First-principles data

PBEsol+SOC predicts that a Cr substitutional on B in low-pressure magnesium boron nitride (1/8 substitution) (remark: doubtful: the moment doesn't fit the electron count, so bands are partly filled on this k-mesh) has a net spin moment of the cell of 2.871 μB, a largest spin moment on one atom of 2.645 μB and a largest orbital moment on one atom, in size of 0.005 μB.

LDA gives a (100)-oriented surface of NbRu$_{3}$ [I4/mmm, tetragonal] (film 5.8 angstroms in thickness) (remark: doubtful: it includes the strain energy of another functional's geometry) a surface energy of 3.27 J/m².

LDA gives Ba$_{2}$Au$_{4}$Ga$_{3}$Sb [C222, orthorhombic] a density of states within about 0.4 eV of the Fermi level of 0.497 states/eV per atom.

GGA-PBEsol gives La$_{5}$NO$_{2}$Se$_{4}$ [C2/m, monoclinic] a volume of 23.0 Å³ per atom.

WC predicts that a (110)-oriented surface of Sc$_{5}$PdGa$_{4}$ [P4/mmm, tetragonal] (film 7.0 angstroms in thickness) (remark: doubtful: it includes the strain energy of another functional's geometry) has a surface energy of 1.46 J/m².

HSE12s predicts that a (001)-oriented surface of Cr$_{4}$SnS$_{8}$ [F$\bar{4}$3m, cubic] (film 10.0 angstroms in thickness) has a calculated band gap of 0.85 eV.

PET-OMat-S (machine-learned potential) gives Sc$_{2}$SbTe [R3m, rhombohedral] a bulk modulus of 62 GPa.

r2SCAN+D3(BJ) predicts that the neutral Cl vacancy in Hg$_{3}$As$_{2}$Cl$_{2}$ [P$\bar{1}$, triclinic] (simulation box of 35 atoms) (remark: doubtful) has a calculated widest gap near the Fermi level of 0.547 eV and a calculated gap between filled and empty levels of 0.470 eV.

HISS gives a (110)-oriented surface of MnCoO$_{4}$ [Imma, orthorhombic] (film 8.0 angstroms in thickness) a calculated band gap of 2.34 eV.

mBEEF gives FrLuSe$_{2}$ [R$\bar{3}$m, rhombohedral] a hole mass (harmonic mean over directions) of 0.515 m_e.

DD-RSH-CAM predicts that a Pb substitutional on Si in chalcopyrite-type zinc silicon phosphide (1/8 substitution) has a calculated widest gap near the Fermi level of 1.859 eV and a calculated gap between filled and empty levels of 1.859 eV. When undoped ZnSiP2 (I-42d) is measured, the band gap is 2.13 eV (77 K, pseudodirect or indirect, weak, E perpendicular to c, possibly defect-related, absorption).

PBEsol+DMFT predicts that L12 MnNi$_{3}$ [Pm$\bar{3}$m, cubic] has a largest lasting moment of a d shell in the paramagnet of 3.443 μB and a largest instantaneous moment of a d shell of 3.622 μB.

r²SCAN gives a neutral Au vacancy in Au2Ag3 [C2/m] (30-atom cell) a mean outward shift of the defect site's first shell of neighbours of -0.035 Å and a largest shift of a host atom of 0.057 Å.

SOGGA predicts that a (0001)-oriented surface of TaCo$_{3}$ [P6$_{3}$/mmc, hexagonal] (film 8.2 angstroms in thickness) has a density of states within about 0.2 eV of the Fermi level of 0.891 states/eV per atom, a spin polarisation near the Fermi level of -74.77 % and a largest spin moment on one atom of 1.084 μB.

vdW-DF-cx predicts that Li$_{3}$Au$_{8}$ [C2/m, monoclinic] has a density of states within about 0.4 eV of the Fermi level of 0.253 states/eV per atom.

r2SCAN-L gives Ba3SbO6 [R-3] a density of states within about 0.4 eV of the Fermi level of 0.827 states/eV per atom.

HSE predicts that neutral Ti on the Mg site in MgAg$_{2}$TiSe$_{4}$ [I$\bar{4}$, tetragonal] (32-atom simulation cell, with respect to the elemental phases) (remark: doubtful: it includes the strain energy of another functional's geometry) has a formation energy of 0.74 eV.

HSE gives a (110)-oriented surface of LaYAgAl [P4mm, tetragonal] (film 7.6 angstroms in thickness) a work function of 3.14 eV.

r²SCAN predicts that Sc$_{2}$Rh$_{4}$ZnGa [P4/mmm, tetragonal] has a density of states within about 0.4 eV of the Fermi level of 0.300 states/eV per atom.

mBEEF gives a Br substitutional on N (site 2 of 2) in Mg$_{3}$N$_{2}$ (magnesium nitride) [Ia$\bar{3}$, cubic] (1/16 substitution) a substitution energy of 4.73 eV.

SCAN+rVV10 gives a (100)-oriented surface of CoPtCu$_{2}$ [I$\bar{4}$m2, tetragonal] (film 7.4 angstroms in thickness) a density of states within about 0.2 eV of the Fermi level of 0.476 states/eV per atom, a spin polarisation near the Fermi level of -36.80 % and a largest spin moment on one atom of 2.115 μB.

r²SCAN gives an In substitutional on Si in reidite (zirconium silicate) [I4$_{1}$/a, tetragonal] (1/10 substitution) a lattice constant a of 4.791 Å, a lattice constant c of 10.55 Å, a mean distance from the doped site to its 4 nearest neighbours of 2.014 Å and a change in volume per atom of 2.401 %.

TPSS gives the neutral Rh vacancy (11-fold site) in ScRh$_{6}$As$_{4}$ [P$\bar{6}$m2, hexagonal] (simulation box of 33 atoms) a density of states within about 0.4 eV of the Fermi level of 0.523 states/eV per atom.

HISS gives a (0001)-oriented surface of La$_{3}$Co$_{3}$Bi [P6$_{3}$/m, hexagonal] (film 10.6 angstroms in thickness) a work function of 2.72 eV.

SOGGA predicts that a Zn substitutional on Ge in Cu$_{2}$GeTe$_{3}$ (copper germanium telluride) [Cm, monoclinic] (1/5 substitution) (remark: doubtful: it includes the strain energy of another functional's geometry) has a substitution energy of -0.61 eV.

r2SCAN+D3(BJ) gives a (10$\bar{1}$0)-oriented surface of alpha-uranium trioxide [P$\bar{3}$m1, trigonal] (film 16.3 angstroms in thickness) an ionization energy of 7.58 eV.

r2SCAN+SOC predicts that LaY$_{2}$Ni$_{4}$Zn$_{2}$ [C2/m, monoclinic] has a density of states within about 0.4 eV of the Fermi level of 0.658 states/eV per atom.

rev-vdW-DF2 gives AlInB$_{2}$Sb$_{3}$As [Cm, monoclinic] a density of states within about 0.4 eV of the Fermi level of 0.165 states/eV per atom and an energy of mixing from In2B2Sb3As and Al2B2Sb3As in the P3m1 structure of 4.060 meV/atom.

LDA gives the (100) surface of Rb3AuSn4 [Pmmn] (7.1 Å film) an electron affinity of 1.84 eV.

r²SCAN gives a Se substitutional on Nb in rhombohedral perovskite potassium niobate (1/9 substitution) a lattice constant a of 5.695 Å, a lattice constant c of 7.023 Å, a mean distance from the doped site to its 6 nearest neighbours of 2.048 Å and a change in volume per atom of 1.091 %.

SevenNet-l3i5 (machine-learned potential) predicts that a Si substitutional on Ga (next to 1 Au and 2 Ga) in Sc$_{3}$Au$_{2}$Ga$_{4}$ [C2/m, monoclinic] (1/16 substitution) has a substitution energy of -0.16 eV.

PBEsol+DMFT predicts that a (110)-oriented surface of MgMnF$_{4}$ [C2/c, monoclinic] (film 9.2 angstroms in thickness) has a calculated band gap of 6.79 eV.